First-principles data

Task: estimate the HSE06 result for Si on C's site next to interstitial C in C [Fd-3m] (charge +1, spin 1/2, about Cs symmetry).
Answer: net unpaired spin on all carbon atoms combined 0.97 electrons and net unpaired spin on all silicon atoms combined 0.03 electrons